rock-salt NaCl [Fm-3m], -0.75% biaxial strain in the (001) plane / DFT (PBEsol) / energy relative to the unstrained cell 0.840 meV/atom / mean in-plane stress, positive in tension -0.510 GPa
rock salt strontium selenide, (001) in-plane biaxial strain of +3% / DFT (PBEsol) / energy relative to the unstrained cell 17.08 meV/atom / mean in-plane stress, positive in tension 2.882 GPa
cubic lithium antimonide, uniaxial ε_[111] = -2.25%, ε$_⊥$ = 0 / r2SCAN meta-GGA / energy relative to the unstrained cell 3.892 meV/atom / uniaxial stress, positive in tension -2.523 GPa
MgHgS2 [P-4m2], +2% biaxial strain in the (001) plane / DFT (PBEsol) / energy relative to the unstrained cell 2.595 meV/atom / mean in-plane stress, positive in tension 0.883 GPa
ScGaN2 [R-3m], -0.5% biaxial strain in the (0001) plane / PET-MAD-S 1.6 (machine-learned potential) / energy relative to the unstrained cell 0.881 meV/atom / mean in-plane stress, positive in tension -2.753 GPa
zinc oxide [#216], (001) in-plane biaxial strain of +2.25% / rigid-ion Morse (force field) / energy relative to the unstrained cell 2.563 meV/atom / mean in-plane stress, positive in tension 1.468 GPa
zinc blende cadmium selenide [#216], uniaxial strain ε = -0.8% along [001] / bond-order (force field) / energy relative to the unstrained cell 0.238 meV/atom / uniaxial stress, positive in tension -0.292 GPa
La2O2Te [I4/mmm], +1.5% biaxial strain in the (001) plane / PET-OMAD-S (machine-learned potential) / energy relative to the unstrained cell 3.879 meV/atom / mean in-plane stress, positive in tension 1.687 GPa
Ti2CS [P63/mmc], -1% biaxial strain in the (0001) plane / PET-OMat-S (machine-learned potential) / energy relative to the unstrained cell 2.769 meV/atom / mean in-plane stress, positive in tension -3.550 GPa
β-cristobalite SiO2 [I-42d], +2% uniaxial strain along [001], other dimensions held / PET-OMAD-S+D3(BJ) (machine-learned potential) / energy relative to the unstrained cell 1.515 meV/atom / uniaxial stress, positive in tension 1.681 GPa
ScInAlN3 [P3m1], +3% uniaxial strain along [0001] / DFT-LDA / energy relative to the unstrained cell 11.79 meV/atom / uniaxial stress, positive in tension 12.47 GPa
rock salt niobium carbide, biaxially strained by +1.6% in the (001) plane, cell otherwise fixed / PET-OMat-S (machine-learned potential) / energy relative to the unstrained cell 12.13 meV/atom / mean in-plane stress, positive in tension 10.23 GPa
NaNCO [#160], (11$\bar{2}$0) in-plane biaxial strain of -2% / DFT (PBEsol) / energy relative to the unstrained cell 2.717 meV/atom / mean in-plane stress, positive in tension -1.377 GPa
rock salt calcium selenide [#225], biaxially strained by +2% in the (001) plane, cell otherwise fixed / PBE+D3 / energy relative to the unstrained cell 8.092 meV/atom / mean in-plane stress, positive in tension 2.365 GPa
indium nitride, (0001) in-plane biaxial strain of +4.5% / GFN1-xTB (tight binding) / energy relative to the unstrained cell 27.35 meV/atom / mean in-plane stress, positive in tension 5.333 GPa
zinc-blende ZnSe [F-43m], +2% biaxial strain in the (111) plane, other dimensions held / DFT (PBEsol) / energy relative to the unstrained cell 6.986 meV/atom / mean in-plane stress, positive in tension 2.797 GPa
Ge3Si [P-4m2], -3% biaxial strain in the (001) plane / vdW-DF-cx / energy relative to the unstrained cell 17.82 meV/atom / mean in-plane stress, positive in tension -4.378 GPa
ordered Si$_{0.5}$Ge$_{0.5}$ [#51], (001) in-plane biaxial strain of -1.5% / PET-OMat-S (machine-learned potential) / energy relative to the unstrained cell 4.251 meV/atom / mean in-plane stress, positive in tension -2.095 GPa
rhombohedral antimony [#166], (10$\bar{1}$0) in-plane biaxial strain of +2% / PET-OMAD-S (machine-learned potential) / energy relative to the unstrained cell 4.932 meV/atom / mean in-plane stress, positive in tension 1.264 GPa
TiSiC$_2$ [#156], uniaxial strain ε = +1% along [1$\bar{1}$00] / DFT (PBE) / energy relative to the unstrained cell 0.908 meV/atom / uniaxial stress, positive in tension 2.433 GPa
3C-SiC [F-43m], +2% uniaxial strain along [110], other dimensions held / Vashishta (force field) / energy relative to the unstrained cell 4.985 meV/atom / uniaxial stress, positive in tension 7.543 GPa
lithium calcium germanate [#121], biaxially strained by +4.5% in the (001) plane, cell otherwise fixed / rigid-ion Morse (force field) / energy relative to the unstrained cell 35.90 meV/atom / mean in-plane stress, positive in tension 9.787 GPa
zinc silicon nitride [#156], (10$\bar{1}$0) in-plane biaxial strain of -1% / PET-OMAD-S (machine-learned potential) / energy relative to the unstrained cell 2.434 meV/atom / mean in-plane stress, positive in tension -3.852 GPa
ordered Sc$_{0.5}$In$_{0.5}$N [#115], biaxially strained by +1% in the (001) plane, cell otherwise fixed / PET-MAD-S 1.6 (machine-learned potential) / energy relative to the unstrained cell 2.694 meV/atom / mean in-plane stress, positive in tension 2.798 GPa
sodium yttrium selenide NaYSe$_2$ [#166], biaxially strained by -2.4% in the (0001) plane, cell otherwise fixed / DFT (PBE) / energy relative to the unstrained cell 10.91 meV/atom / mean in-plane stress, positive in tension -2.925 GPa
rock-salt TiC [Fm-3m], +1.12% shear strain between [110] and [001] / MEAM (force field) / energy relative to the unstrained cell 0.546 meV/atom / shear stress 1.446 GPa
Janus SnSSe, (0001) in-plane biaxial strain of +1% / r²SCAN+D3(BJ) / energy relative to the unstrained cell 1.946 meV/atom / mean in-plane stress, positive in tension 1.405 GPa
D022 titanium trialuminide [#139], uniaxial strain ε = +2% along [110] / MACE-MPA-0 (machine-learned potential) / energy relative to the unstrained cell 5.080 meV/atom / uniaxial stress, positive in tension 5.057 GPa
fluorite cadmium fluoride [#225], (001) in-plane biaxial strain of +1.6% / MS2 / energy relative to the unstrained cell 3.509 meV/atom / mean in-plane stress, positive in tension 3.058 GPa
magnesium oxide, (110) in-plane biaxial strain of -1% / PBE+D3 (remark: doubtful) / energy relative to the unstrained cell 2.240 meV/atom / mean in-plane stress, positive in tension -3.916 GPa
rock salt barium telluride [#225], uniaxial strain ε = +1.5% along [001] / PBE+D3(BJ) / energy relative to the unstrained cell 2.132 meV/atom / uniaxial stress, positive in tension 1.051 GPa
rock salt calcium sulfide [#225], (001) in-plane biaxial strain of -1.5% / PET-OMAD-S+D3(BJ) (machine-learned potential) / energy relative to the unstrained cell 5.388 meV/atom / mean in-plane stress, positive in tension -2.817 GPa